Calculated properties

Formula & Method & ⁴T2 absorption [eV] & Stokes shift of ⁴T2 [eV] & Emission energy [eV] \\
\hline
Cr³⁺ in Rb$_2$LiScF$_6$ at P = 2.3 GPa & embedded-cluster CASCI(3,5) on r²SCAN orbitals & 1.739 & 0.358 & 1.382 \\